When CH3CHCH2* → CH3CHCH* + H* on Al/Ru-terminated RuAl(110) is calculated with harmonic transition-state theory on optB88-vdW//rev-vdW-DF2 (remark: the same calculation in rev-vdW-DF2 missed its lab check on barriers), the log10 of the forward rate constant in s⁻¹ (200 °C) is 11.1, the log10 of the forward rate constant in s⁻¹ (300 °C) is 11.5, the log10 of the forward rate constant in s⁻¹ (400 °C) is 11.7, the log10 of the backward rate constant in s⁻¹ (300 °C, per site at unit coverages) is 9.0 and the log10 of the reaction probability per collision from the gas (300 °C) is 0.0.
We ran r2SCAN + T-matrix on a C interstitial defect in AlN (defect charge of -2) (remark: not checked against measurements; the defect's scattering is probably a little low; a charged defect's resonance can depend on the cell's size) and found that its lowest resonant phonon-scattering frequency (sharp or broad, from the scattering phase shifts) is 5.8 THz.
We ran DFT-r2SCAN on Ar migration by the interstitial mechanism in IrSi (Pnma) (on the way Ar takes a site of Si and pushes that atom out) (remark: not checked against measurements; the small cell strains the interstitial, raising its energy; the small cell strains the saddle, raising its energy; a lower path may have been missed) and found that its migration barrier for diffusion along [010] (without zero-point energy) is 2.39 eV and its migration barrier for diffusion along [010] (with zero-point energy) is 2.38 eV.
We ran optB88-vdW//rev-vdW-DF2 on the reaction Si3H8* → SiH3SiH2SiH2* + H* on Si-terminated CoSi2(111) precovered with 6.3 CH2CHCH2 per nm² (1.12 nm² of surface per periodic cell) (remark: the same calculation in rev-vdW-DF2 missed its lab check on clean surfaces' barriers; the barrier may be too high, as the path starts above the reactants' lowest state; the surface itself rearranges; the layer rearranges into a higher form than its reference, and a lower one may exist; the search may have missed a lower arrangement of the layer; a lower path may have been missed; only an estimate, as no saddle converged) and found that its energy of the transition state relative to the gas-phase reactant is 0.77 eV.
We ran r2SCAN with HSE06 band edges on Se at the F position in fluorite CaF2 (remark: a further charge may be stable; the carriers may be the host's own; a charge may not be stable; this method missed its lab check) and found that its highest stable charge is 5 e.
We ran rev-vdW-DF2 on gaseous HgI2 (from the crystal with space group I41/amd, 8 formula units per primitive cell) and found that its dipole moment is 0.00 D and its lowest harmonic wavenumber is 49 cm-1.
When Pt(CH3)2(CO)2 on Si-terminated PtSi(011) (cell axes b < a < c) pre-covered with 17.7 Pt/nm² (1.58 nm² of surface per periodic cell) is calculated with rev-vdW-DF2 (remark: an adsorbed state may be short-lived; it may split as it lands), the shortest bond from adsorbate Pt to surface Pt is 2.79 Å, the shortest bond from adsorbate C to surface Pt is 1.97 Å, the longest Pt-C bond length within the adsorbate is 2.13 Å and the C-O bond length within the adsorbate is 1.18 Å.
When a complex of Mg at the Si position and P at the Si position in 4H-SiC (4H host, defect of charge -1 at the Si site having 4 C atoms between 1.88 and 1.89 Å away) is calculated with DFT-r2SCAN (remark: such values missed their lab check), the initial-state Si 2p binding-energy shift from the perfect crystal (one atom 3.4 Å from the defect's centre) is -0.65 eV, the initial-state C 1s binding-energy shift from the perfect crystal (one atom 3.5 Å from the defect's centre) is -1.66 eV, the initial-state Si 2p binding-energy shift from the perfect crystal (mean over 3 atoms 4.1 Å from the defect's centre, the lower in value of 2 sorts there) is -0.66 eV, the initial-state Si 2p binding-energy shift from the perfect crystal (mean over 2 atoms 4.1 Å from the defect's centre, the higher in value of 2 sorts there) is -0.10 eV and the initial-state Si 2p binding-energy shift from the perfect crystal (one atom 4.6 Å from the defect's centre) is -0.65 eV.
When the reaction 3 Mo(C6H6)2(g) + 6 SiH2I2(g) → Mo3Si(s) + 6 C6H6(g) + SiI4(g) + 4 SiI2(g) + 6 H2(g) is calculated with r2SCAN+rVV10//rev-vdW-DF2 (remark: this method missed its lab check, putting depositions too far uphill), the electronic reaction energy is 0.49 eV.
We ran DFT-r2SCAN on an O atom (bonded to 3 Ga and 1 Zn; 3.72 Å from the defect) at an O vacancy (charge +2; the missing O was bonded to 3 Ga; nearest metals Ga at 1.7 Å, Ga at 2.4 Å, Ga at 2.7 Å, Ga at 2.9 Å and Ga at 3.2 Å) in gallium zinc oxide (amorphous, 5 Ga per 1 Zn) (remark: such values missed their lab check; a learned potential made the glass) and found that its quadrupole coupling C_Q of ¹⁷O is 2.72 MHz and its field-gradient asymmetry η is 0.47.
We ran RPBE on an isolated Zr adatom at a close-packed step edge of Mo(110) and found that its energy at the step's foot relative to the terrace is -0.899 eV.
We ran PBE0-D3(BJ)/SMD//B3LYP-D4 on hydrolytic Si–N scission mediated by aqueous NH3 in a Si(NHSiH3)(NH2)2-NH2 cluster representing silicon nitride (3 additional explicit water molecules, 1 M etchant, associative mechanism) (remark: this method missed its lab check) and found that its Gibbs energy of the reactant complex relative to the separated reactants (25 °C) is 8.0 kJ/mol, its Gibbs energy of the first transition state relative to the separated reactants (Si-O forms and H transfer, 25 °C) is 57.8 kJ/mol, its Gibbs energy of the first intermediate relative to the separated reactants (adduct, 25 °C) is 56.5 kJ/mol, its Gibbs energy of the second transition state relative to the separated reactants (H transfer, 25 °C) is 53.3 kJ/mol, its Gibbs energy of the second intermediate relative to the separated reactants (adduct, 25 °C) is 3.5 kJ/mol and its Gibbs energy of the third intermediate relative to the separated reactants (adduct, 25 °C) is 0.1 kJ/mol.
When an ordered monolayer of the phosphonic acid C6H6F9O3P (R-PO(OH)2 → RPO3H* + ½ H2, R = 1H,1H,2H,2H-perfluorohexyl) on bare TiN(100) (3.74 molecules per nm², 2 per cell) is calculated with r2SCAN+rVV10 on rev-vdW-DF2 geometries (remark: this kind of calculation missed its lab check; such changes were mostly too negative), the change in work function on coating is 2.31 eV.
We ran DFT-r2SCAN on a complex of Ge at the Y position and the O vacancy in cubic Y2O3 (charge -3, on the Y site with 6 O at 2.25 to 2.33 Å, atom: Y with 5 O at 2.26 to 2.33 Å and 1 Ge at 2.81 Å, 2.4 Å from the defect) and found that its Bader charge of Y (ground state) is 2.06 e and its change in the Bader charge of Y (from the perfect crystal) is -0.15 e.
We ran DFT-r2SCAN on an In atom (bonded to 4 O; to 5 O without the defect; 3.29 Å from the defect) at interstitial H (charge -1; as H on metal; nearest metals Zn at 1.7 Å, In at 2.0 Å, Ga at 3.0 Å, In at 3.3 Å and Zn at 3.4 Å) in amorphous oxide with a metal composition of In:Ga:Zn = 3:2:1 (remark: such values missed their lab check, which had only other elements; a learned potential made the glass; usually not the lowest form at this charge; includes a lasting rearrangement of the glass) and found that its quadrupole coupling C_Q of ¹¹⁵In is 298 MHz and its field-gradient asymmetry η is 0.66.
When C at the O position in hexagonal La2O3 (spin magnetic moments of 0 and 1 μB in charge states +6 and +5, respectively, metastable in charge state +5) is calculated with DD-r2SCAN (remark: it has rearranged away from the named sites; one charge is never the lowest (negative U); an unsure charge correction; such values missed their lab check), the relaxation energy (charge +6, from the geometry of charge +5) is 1.12 eV and the relaxation energy (charge +5, from the geometry of charge +6) is 1.23 eV.